Simulation summary

r2SCAN meta-GGA gives Sn-119 Mossbauer data on cubic ErPd2Sn (Fm-3m, #225) a Sn Mössbauer isomer shift with respect to CaSnO3 or SnO2 of 1.53 mm/s and a quadrupole splitting ΔEQ of Sn of 0.00 mm/s.

r2SCAN meta-GGA predicts that Sn-119 Mossbauer data on tetragonal Sr4SnRuO8 (P4/mmm, #123) has a Sn Mössbauer isomer shift with respect to CaSnO3 or SnO2 of 0.01 mm/s, a quadrupole splitting ΔEQ of Sn of 0.00 mm/s, a Sn-site Vzz of -0.006 ×10²¹ V/m² and a η of the EFG at Sn of 0.00.

r2SCAN meta-GGA predicts that Sn-119 Mossbauer data on orthorhombic Ti3SnH2 (Ama2, #40) has a Sn Mössbauer isomer shift with respect to CaSnO3 or SnO2 of 1.52 mm/s, a quadrupole splitting ΔEQ of Sn of -0.14 mm/s, a Sn-site Vzz of 1.58 ×10²¹ V/m² and a η of the EFG at Sn of 0.43.

r2SCAN meta-GGA gives Sn-119 Mossbauer data on tetragonal Sr2Ir4SnAs3 (P-4m2, #115) a Sn Mössbauer isomer shift with respect to CaSnO3 or SnO2 of 1.63 mm/s, a quadrupole splitting ΔEQ of Sn of 1.32 mm/s, a Sn-site Vzz of -15.9 ×10²¹ V/m² and a η of the EFG at Sn of 0.00.